DFT results

DFT-PBEsol run on Ga3AlN2SbP (Cm) finished: mean atomic volume = 17 A^3/atom